Calculated properties

Calculations on Ge$_{2}$IrY in Immm with r2SCAN meta-GGA (remark: metallic, and in good metals electrons carry most of the heat) yield a bulk over shear modulus of 2.21, a longitudinal sound speed of 4.79 km/s, a transverse sound speed of 2.54 km/s, a mean sound speed of 2.84 km/s, a Debye temperature of 317 K and a minimum lattice thermal conductivity of 0.77 W/(m K).

Calculations on Br$_{4}$C$_{6}$O$_{2}$Rb in P2$_{1}$2$_{1}$2$_{1}$ with r2SCAN meta-GGA yield a bulk over shear modulus of 2.21, a longitudinal sound speed of 2.14 km/s, a transverse sound speed of 1.14 km/s, a mean sound speed of 1.27 km/s, a Debye temperature of 138 K and a minimum lattice thermal conductivity of 0.33 W/(m K).

With r2SCAN meta-GGA, we obtain for Y5ZnIn4 in P4/mmm (remark: metallic, and in good metals electrons carry most of the heat) a bulk over shear modulus of 2.07, a longitudinal sound speed of 4.07 km/s, a transverse sound speed of 2.21 km/s, a mean sound speed of 2.46 km/s, a Debye temperature of 248 K and a minimum lattice thermal conductivity of 0.54 W/(m K).

With r2SCAN meta-GGA, we obtain for Ba3Rh4Zn4 in I-43m (remark: metallic, and in good metals electrons carry most of the heat) a bulk over shear modulus of 2.27, a longitudinal sound speed of 3.94 km/s, a transverse sound speed of 2.08 km/s, a mean sound speed of 2.32 km/s, a Debye temperature of 246 K and a minimum lattice thermal conductivity of 0.57 W/(m K).

Calculations on F$_{2}$MnO$_{3}$W in Cmcm with r2SCAN+U yield a bulk over shear modulus of 2.17, a longitudinal sound speed of 5.16 km/s, a transverse sound speed of 2.76 km/s, a mean sound speed of 3.08 km/s, a Debye temperature of 387 K and a minimum lattice thermal conductivity of 1.1 W/(m K).

Calculations on B$_{2}$CErNi$_{2}$ in I4/mmm with r2SCAN meta-GGA (remark: metallic, and in good metals electrons carry most of the heat) yield a bulk over shear modulus of 2.43, a longitudinal sound speed of 6.10 km/s, a transverse sound speed of 3.15 km/s, a mean sound speed of 3.52 km/s, a Debye temperature of 478 K and a minimum lattice thermal conductivity of 1.4 W/(m K).

Calculations on C$_{8}$H$_{9}$N$_{3}$O$_{2}$ in P$\bar{1}$ with r2SCAN+rVV10 yield a bulk over shear modulus of 2.40, a longitudinal sound speed of 3.79 km/s, a transverse sound speed of 1.96 km/s, a mean sound speed of 2.20 km/s, a Debye temperature of 318 K and a minimum lattice thermal conductivity of 1.0 W/(m K).

With r2SCAN+rVV10, we obtain for C$_{15}$H$_{10}$ClNO$_{2}$ in P$\bar{1}$ a bulk over shear modulus of 3.03, a longitudinal sound speed of 3.58 km/s, a transverse sound speed of 1.72 km/s, a mean sound speed of 1.93 km/s, a Debye temperature of 265 K and a minimum lattice thermal conductivity of 0.83 W/(m K).